First-principles data

formula & space group & theory & remark & energy of mixing from PdAuAgSn2 and PdAuAgIn2 in the P3m1 structure [meV/atom] \\
\hline
rhombohedral Pd$_{3}$Au$_{3}$Ag$_{3}$InSn$_{5}$ & R3, rhombohedral & HISS & doubtful: the cell and its end members may not have kept one structure & -11.45 \\